Computed values

We ran DD-r2SCANH on Ca2SF2 (P-3m1) and found that its calculated direct band gap is 5.920 eV.
We ran r2SCANh on Al$_{6}$Si$_{5}$ (aluminum silicide) (No. 167) (on the lattice of Al6Ge5) and found that its calculated direct band gap is 1.317 eV.